{"compound": "MgCaAs", "space_group": "P4/nmm, #129", "method": "r²SCAN", "largest local moment [μ_B]": 0.22, "saturation magnetic polarisation J_s [T]": 0.17, "magnitude of the spin polarisation of the Fermi-level density of states [%]": 94}
{"compound": "BiTh", "space_group": "Pm-3m, #221", "method": "r²SCAN", "largest local moment [μ_B]": 0.40, "saturation magnetic polarisation J_s [T]": 0.15, "magnitude of the spin polarisation of the Fermi-level density of states [%]": 3}
{"compound": "Ir4CaBa2", "space_group": "Immm, #71", "method": "r²SCAN", "largest local moment [μ_B]": 0.18, "saturation magnetic polarisation J_s [T]": 0.04, "magnitude of the spin polarisation of the Fermi-level density of states [%]": 30, "energy of the lowest non-ferromagnetic order relative to the ferromagnetic state [meV per magnetic atom]": -0.1}
{"compound": "spinel Cr2ZnO4", "method": "r2SCAN+U", "largest local moment [μ_B]": 2.43, "saturation magnetic polarisation J_s [T]": 0.00, "energy of the lowest non-ferromagnetic order relative to the ferromagnetic state [meV per magnetic atom]": -25}
{"compound": "BeFe2Si", "space_group": "I4/mmm, #139", "method": "r²SCAN", "largest local moment [μ_B]": 1.55, "saturation magnetic polarisation J_s [T]": 0.00, "magnitude of the spin polarisation of the Fermi-level density of states [%]": 0.0, "energy of the lowest non-ferromagnetic order relative to the ferromagnetic state [meV per magnetic atom]": -33}
{"compound": "ZrB", "space_group": "Cmcm, #63", "method": "r²SCAN", "remark": "the magnetic order is undecided", "largest local moment [μ_B]": 0.09, "saturation magnetic polarisation J_s [T]": 0.10, "magnitude of the spin polarisation of the Fermi-level density of states [%]": 33, "energy of the lowest non-ferromagnetic order relative to the ferromagnetic state [meV per magnetic atom]": 3}
{"compound": "Sc3Yb", "space_group": "Pm-3m, #221", "method": "r²SCAN", "largest local moment [μ_B]": 0.61, "saturation magnetic polarisation J_s [T]": 0.30, "magnitude of the spin polarisation of the Fermi-level density of states [%]": 66, "energy of the lowest non-ferromagnetic order relative to the ferromagnetic state [meV per magnetic atom]": 7.1}
{"compound": "MnGeP2 chalcopyrite", "method": "r²SCAN", "largest local moment [μ_B]": 3.91, "saturation magnetic polarisation J_s [T]": 0.00, "energy of the lowest non-ferromagnetic order relative to the ferromagnetic state [meV per magnetic atom]": -198}
{"compound": "Ca2Sr2Na", "space_group": "P6_3/mmc, #194", "method": "r²SCAN", "remark": "the magnetic order is undecided", "largest local moment [μ_B]": 0.04, "saturation magnetic polarisation J_s [T]": 0.01, "magnitude of the spin polarisation of the Fermi-level density of states [%]": 0.0, "energy of the lowest non-ferromagnetic order relative to the ferromagnetic state [meV per magnetic atom]": 2}
{"compound": "UHfC2", "space_group": "P4/mmm", "method": "r²SCAN", "largest local moment [μ_B]": 0.68, "saturation magnetic polarisation J_s [T]": 0.00, "magnitude of the spin polarisation of the Fermi-level density of states [%]": 0.0, "energy of the lowest non-ferromagnetic order relative to the ferromagnetic state [meV per magnetic atom]": -26.5}
{"compound": "GaRuY5", "space_group": "C2, #5", "method": "r²SCAN", "largest local moment [μ_B]": 0.06, "saturation magnetic polarisation J_s [T]": 0.02, "magnitude of the spin polarisation of the Fermi-level density of states [%]": 3, "energy of the lowest non-ferromagnetic order relative to the ferromagnetic state [meV per magnetic atom]": 5}
{"compound": "CaCu5-type Ni5Y", "method": "r²SCAN", "largest local moment [μ_B]": 0.51, "saturation magnetic polarisation J_s [T]": 0.28, "magnitude of the spin polarisation of the Fermi-level density of states [%]": 52, "energy of the lowest non-ferromagnetic order relative to the ferromagnetic state [meV per magnetic atom]": 28}
{"compound": "MnGeTe2", "space_group": "Pm, #6", "method": "r2SCAN+rVV10", "largest local moment [μ_B]": 4.41, "saturation magnetic polarisation J_s [T]": 0.00, "energy of the lowest non-ferromagnetic order relative to the ferromagnetic state [meV per magnetic atom]": -76}
{"compound": "FeSrNaF6", "space_group": "P3, #143", "method": "r2SCAN+U", "largest local moment [μ_B]": 4.09, "saturation magnetic polarisation J_s [T]": 0.00, "energy of the lowest non-ferromagnetic order relative to the ferromagnetic state [meV per magnetic atom]": -1}
{"compound": "SrBa2Si", "space_group": "I-4, #82", "method": "r²SCAN", "largest local moment [μ_B]": 0.16, "saturation magnetic polarisation J_s [T]": 0.11, "magnitude of the spin polarisation of the Fermi-level density of states [%]": 88, "energy of the lowest non-ferromagnetic order relative to the ferromagnetic state [meV per magnetic atom]": 38.5}
{"compound": "IrRa2H4", "space_group": "P4_2/mnm, #136", "method": "r²SCAN", "largest local moment [μ_B]": 0.06, "saturation magnetic polarisation J_s [T]": 0.08, "magnitude of the spin polarisation of the Fermi-level density of states [%]": 28}